Calculated properties

Calculations on HfZr2Se6 [P-3m1] with PBEsol yield a formation energy of -1.02 eV per atom.

Calculations on CsRbFCl [P4mm] with PBE yield a formation energy of -2.27 eV per atom.